Simulation summary

At the PET-MAD-S 1.6 (machine-learned potential) level, W2Al3 [I4/mmm] shows a C11 of 150.5 GPa, a C12 of 190.3 GPa, a C13 of 117.4 GPa, a C33 of 313.9 GPa and a C44 of 101.3 GPa.
According to PET-OMAD-S (machine-learned potential), BAlP2 [P3m1] has a C11 of 156.0 GPa, a C12 of 49.80 GPa, a C13 of 73.81 GPa, a C33 of 241.2 GPa and a C44 of -32.96 GPa.
At the PET-OMat-S (machine-learned potential) level, LiAlGe [I41md] shows a C11 of 65.88 GPa, a C12 of 16.27 GPa, a C13 of 35.79 GPa, a C33 of 123.1 GPa and a C44 of -3.90 GPa.
At the GGA-PBEsol level, RhPtTi2 [P4/mmm] (remark: doubtful: the cell is unstable against strain in DFT) shows a C11 of 207.1 GPa, a C12 of 264.0 GPa, a C13 of 141.8 GPa, a C33 of 350.6 GPa and a C44 of 61.42 GPa.
At the GGA-PBEsol level, LaAlO3 [P-6m2] (remark: doubtful: the cell is unstable against strain in DFT) shows a C11 of 186.0 GPa, a C12 of 126.9 GPa, a C13 of 41.55 GPa, a C33 of 360.4 GPa and a C44 of -86.82 GPa.
At the PET-OMAD-S (machine-learned potential) level, rock-salt lanthanum monoantimonide shows a C11 of 127.1 GPa, a C12 of 24.67 GPa and a C44 of -2.45 GPa.
At the GGA-PBEsol level, PbZn2S2Se [I-4m2] (remark: doubtful: the cell is unstable against strain in DFT) shows a C11 of 83.52 GPa, a C12 of 30.19 GPa, a C13 of 51.38 GPa, a C33 of 89.26 GPa and a C44 of -71.74 GPa.
At the SevenNet-l3i5 (machine-learned potential) level, CaCAs2 [R-3m] (remark: doubtful: it relaxed to a cell whose proportions differ from the given one's by over 8%) shows a C11 of 33.54 GPa, a C12 of 24.26 GPa, a C13 of 30.08 GPa, a C33 of 64.17 GPa and a C44 of -0.85 GPa.
According to GGA-PBEsol, WRu2Pt [Fm-3m] (remark: doubtful: the cell is unstable against strain in DFT) has a C11 of 191.2 GPa, a C12 of 379.2 GPa and a C44 of 208.1 GPa.
At the PET-MAD-S 1.6 (machine-learned potential) level, NaSnSi [P4/nmm] shows a C11 of 38.85 GPa, a C12 of 43.65 GPa, a C13 of 23.09 GPa, a C33 of 53.91 GPa and a C44 of 15.95 GPa.
According to GGA-PBEsol, NaCl-type tin(II) selenide has a C11 of 146.4 GPa and a maximum zone-centre phonon frequency ω_max of the modelled cell of 90.21 1/cm.
According to MACE-MPA-0 (machine-learned potential), Ti2PtAl [P4/mmm] (remark: doubtful: the cell is unstable against strain in DFT) has a C11 of 116.7 GPa, a C12 of 148.3 GPa, a C13 of 107.6 GPa, a C33 of 202.3 GPa and a C44 of 62.75 GPa.
At the GGA-PBEsol level, TaNbSi2 [P-6m2] (remark: doubtful: the cell is unstable against strain in DFT) shows a C11 of 151.6 GPa, a C12 of 172.1 GPa, a C13 of 18.83 GPa, a C33 of 421.3 GPa and a C44 of 19.76 GPa.
According to MACE-MPA-0 (machine-learned potential), NbPt [P63/mmc] has a C11 of 166.7 GPa, a C12 of 174.4 GPa, a C13 of 106.4 GPa, a C33 of 273.3 GPa and a C44 of 27.41 GPa.
According to GGA-PBEsol, HfSiC2 [R3m] (remark: doubtful: the cell is unstable against strain in DFT) has a C11 of 291.5 GPa, a C12 of 97.86 GPa, a C13 of 99.71 GPa, a C33 of 373.8 GPa and a C44 of -15.24 GPa.
At the GGA-PBEsol level, TaWAl4 [P4/mmm] (remark: doubtful: the cell is unstable against strain in DFT) shows a C11 of 114.8 GPa, a C12 of 204.4 GPa, a C13 of 119.0 GPa, a C33 of 203.6 GPa and a C44 of 127.4 GPa.
At the GGA-PBEsol level, NbW3 [Pm-3m] (on the lattice of NbIr3) (remark: doubtful) shows a C11 of 35.74 GPa.
At the GGA-PBEsol level, TaWCu2 [Fm-3m] (remark: doubtful: the cell is unstable against strain in DFT) shows a C11 of 81.86 GPa, a C12 of 304.3 GPa and a C44 of 94.42 GPa.
At the GGA-PBEsol level, TiTaC [P3m1] (remark: doubtful: the cell is unstable against strain in DFT) shows a C11 of 424.5 GPa, a C12 of 103.8 GPa, a C13 of 91.94 GPa, a C33 of 390.9 GPa and a C44 of -64.51 GPa.
At the PET-OMat-S (machine-learned potential) level, Re3Os [Pm-3n] shows a C11 of 581.6 GPa, a C12 of 225.9 GPa and a C44 of -7.98 GPa.
According to GGA-PBEsol, NiGa2 [P-3m1] (remark: doubtful: the cell is unstable against strain in DFT) has a C11 of 124.0 GPa, a C12 of 114.7 GPa, a C13 of 72.81 GPa, a C33 of 244.5 GPa and a C44 of 6.02 GPa.
According to PET-OMat-S (machine-learned potential), TiMoAl2 [I4/mmm] (remark: doubtful: the cell is unstable against strain in DFT) has a C11 of 123.3 GPa, a C12 of 184.1 GPa, a C13 of 111.8 GPa, a C33 of 209.4 GPa and a C44 of 94.59 GPa.
According to GGA-PBEsol, VTaSi2 [P-6m2] (remark: doubtful: the cell is unstable against strain in DFT) has a C11 of 141.1 GPa, a C12 of 161.6 GPa, a C13 of 6.29 GPa, a C33 of 397.9 GPa and a C44 of 15.25 GPa.
According to SevenNet-l3i5+D3(BJ) (machine-learned potential), lithium azide (LiN3) [R-3m] (remark: doubtful: the cell is unstable against strain in DFT) has a C11 of 48.78 GPa, a C12 of 10.43 GPa, a C13 of 30.91 GPa, a C33 of 167.9 GPa and a C44 of -8.06 GPa.
According to GGA-PBEsol, TiNi2Zr [Fm-3m] (remark: doubtful: the cell is unstable against strain in DFT) has a C11 of 184.8 GPa, a C12 of 150.5 GPa and a C44 of -86.70 GPa.
According to GGA-PBEsol, TaW3 [Pm-3m] (remark: doubtful: the cell is unstable against strain in DFT) has a C11 of -24.25 GPa, a C12 of 423.3 GPa and a C44 of -175.5 GPa.
At the PET-MAD-S 1.6 (machine-learned potential) level, Mo2RhPt [P4mm] shows a C11 of 403.5 GPa, a C12 of 112.1 GPa, a C13 of 177.0 GPa, a C33 of 379.9 GPa and a C44 of -0.46 GPa.